{"compound": "CdO10Sn4Zn", "space_group": "Amm2", "method": "PBEsol+U", "electron effective mass [electron masses]": 0.19}